Computed values

crystal & space group & system & theory & frequency below which phonons contribute 50% of κL [1/cm] & frequency below which phonons contribute 90% of κL [1/cm] \\
\hline
LuOBr & P4/nmm & at 600 K & r²SCAN+rVV10 & 86 & 488 \\
AuCrSnSe3 & Cmcm & at 300 K & r²SCAN & 28 & 109 \\
perovskite barium hafnium sulfide & - & at 300 K & r²SCAN & 49 & 132 \\
MgSe & P63/m & at 300 K & r²SCAN+rVV10 & 37 & 114 \\